Simulation summary

Compound & System & Method & Remark & Result \\
\hline
the reaction CHNH2* → CNH2* + H* on Mo(111) & - & harmonic transition-state theory on RPBE//rev-vdW-DF2 & - & log₁₀ of the forward rate constant k$_f$ (s⁻¹) at 200 °C 10.2; log₁₀ of the forward rate constant k$_f$ (s⁻¹) at 300 °C 10.6; log₁₀ of the forward rate constant k$_f$ (s⁻¹) at 400 °C 11.0; log10 of the reverse rate coefficient in s⁻¹ per surface site at 300 °C, for unit coverages of the reacting species 5.3 \\
isolated system of one neutral copper atom and one neutral zirconium atom & lowest electronic state found, relative to the separate atoms & scalar-relativistic LDA & not checked against measurements & interaction potential at an internuclear distance of 0.25 Å 11693.5 eV; interaction potential at an internuclear distance of 0.3 Å 7513.5 eV; interaction potential at an internuclear distance of 0.35 Å 5027.7 eV; interaction potential at an internuclear distance of 0.4 Å 3503.0 eV; interaction potential at an internuclear distance of 0.45 Å 2492.3 eV; interaction potential at an internuclear distance of 0.5 Å 1819.5 eV \\
vapor-phase conversion of RuF₅ and SiH₂Cl₂ into RuClF₄ and SiH₂ClF by exchange of ligands & - & transition-state theory with Eckart tunneling on PW6B95-D3(BJ)//ωB97X-D3(BJ) & not checked against measurements; overstated, as the saddle lies below the reactants & log10 k at 100 °C (high-pressure limit, k in cm³ molecule⁻¹ s⁻¹) -9.6; log10 k at 200 °C (high-pressure limit, k in cm³ molecule⁻¹ s⁻¹) -9.7; log10 k at 300 °C (high-pressure limit, k in cm³ molecule⁻¹ s⁻¹) -10.2; log10 k at 400 °C (high-pressure limit, k in cm³ molecule⁻¹ s⁻¹) -10.8 \\
isolated system of one neutral titanium atom and one neutral iodine atom & lowest electronic state found, head-on collision, by centre-of-mass energy & scalar-relativistic MP2 & not checked against measurements; less sure, as one determinant describes the pair poorly & minimum interatomic separation R$_{min}$ in a collision at 1 eV 1.965 Å; minimum interatomic separation R$_{min}$ in a collision at 3 eV 1.880 Å; minimum interatomic separation R$_{min}$ in a collision at 10 eV 1.692 Å \\